TiPd2 [I4/mmm] / MACE-MPA-0 (machine-learned potential) / lowest zone-center optical phonon frequency (negative if imaginary) 116.6 cm⁻¹